Calculated properties

Task: estimate the r2SCAN+U+rVV10 result for Fe9Si12B3O40NH8 (P1).
Answer: cell volume per atom 13.9 A^3/atom

Task: estimate the r2SCAN result for TlGa3O6 (Pna21).
Answer: magnetic moment 0.00 Bohr magnetons per atom

Task: estimate the r2SCAN result for MgBeP4O12 (C222_1).
Answer: cell volume per atom 12.8 A^3/atom

Task: estimate the r2SCAN+rVV10 result for KSr2Cr4P4 (P4/nmm).
Answer: maximum local moment m_max 2.81 μ_B, spontaneous magnetization 0.00 T, spin polarization ratio at the Fermi energy (absolute value) 0.00 % and E(lowest non-FM order) − E(FM) -130 meV per magnetic atom

Task: estimate the r2SCAN result for the (021) Sc2Fe2RuAl surface (Cmcm).
Answer: electron work function 3.44 eV

Task: estimate the r2SCAN result for Ba2BiScO6 (Fm-3m).
Answer: formation energy per atom -2.68 eV atom⁻¹

Q: What does r2SCAN give for the (11-20) Ni2In2Sn surface (P3m1) (no spin)?
A: The electron work function is 4.42 eV.

Q: What does r2SCAN give for Al24SnGe4TcO48 (Cm)?
A: The elastic shear modulus is 102 GPa and the Young's modulus (Y) is 260 GPa.

Q: What does HSE06 give for Na3TaO4 (C2/m)?
A: The theoretical band gap Eg is 6.32 eV.

Q: What does r2SCAN+U give for HgMn6O13 (P-1) (remark: the magnetic order is undecided)?
A: The maximum local moment m_max is 2.72 μ_B, the spontaneous magnetization is 0.29 T, the spin polarization ratio at the Fermi energy (absolute value) is 37 % and the E(lowest non-FM order) − E(FM) is -9 meV per magnetic atom.

Q: What does PBEsol give for the (001) surface of TaW2Ge (P4/nmm)?
A: The electron work function is 4.41 eV.

Task: estimate the r2SCAN result for BeGe20Si10N40 (Pm).
Answer: energy relative to competing phases 40 meV/atom

Q: What does r2SCAN give for MgZr12C8O8 (R-3m)?
A: The cell volume per atom is 13.3 A^3/atom.

Task: estimate the r2SCAN+DMFT at 600 K, paramagnetic result for NiAl2O4 (P4_122) (double counting: following, kelvin: 600).
Answer: largest dynamically screened local magnetic moment along a single axis in the paramagnetic phase (DMFT) 1.88 μ_B and largest DMFT instantaneous on-site magnetic moment (z component) 1.91 μ_B

Task: estimate the PBEsol result for Sc2MoSi2 (P4/mbm).
Answer: density ρ 4.81 g/cm^3, energy relative to competing phases 66 meV/atom and D(EF) 0.60 per eV per atom

Task: estimate the r2SCAN result for Mn3Ir3Pd2 (P4mm).
Answer: cell volume per atom 14.1 A^3/atom